DFT results

compound, space group, system, functional, remark, result
BaAg2As2, I4/mmm, (103) surface plane, r2SCAN, -, COOH adsorption energy (r2SCAN) -1.05 eV; HCOO adsorption energy (r2SCAN) -1.89 eV; COOH adsorption energy minus HCOO adsorption energy with the r2SCAN meta-GGA functional 0.84 eV
NiSeS, Imma, "(110) surface plane, slab: large", r2SCAN, -, COOH adsorption energy (r2SCAN) -0.57 eV; HCOO adsorption energy (r2SCAN) -0.52 eV; COOH adsorption energy minus HCOO adsorption energy with the r2SCAN meta-GGA functional -0.05 eV
NiAu2In6, P-3m1, "(0001) surface, slab: large", r2SCAN, -, COOH adsorption energy (r2SCAN) -0.33 eV; HCOO adsorption energy (r2SCAN) -1.38 eV; COOH adsorption energy minus HCOO adsorption energy with the r2SCAN meta-GGA functional 1.060 eV
Ag6GaGe, P-6m2, slab: large, r2SCAN, −0.61 eV on another face, COOH adsorption energy (r2SCAN) -0.20 eV